Crystal	Space group	System	Theory	Calculated band gap [eV]
ordered Hf2Sn0.5Ge0.5	#124	(101) surface, 6.3 Å film	DFT-r2SCAN	0.0
Sc6Te3SeS2	#12	(010) surface, 17.4 Å film	v2-sregTM	0.0
Ta4VGe3	#140	(101) surface, 11.1 Å film	DFT-HSE06	0.0
CaCdPb	#189	-	DFT (LDA)	0.0
Ti2VMo2	R-3m	(0001) surface, 13.5 Å film	HSEsol	0.0
YRh2Sn	#139	(100) surface, 8.9 Å film	DFT-HSE06	0.0
CsPbInCl6	#149	-	DFT-HSE06	4.5
SrScAgSSe2	#63	(110) surface, 3.8 Å film	DFT-HSE06	2.0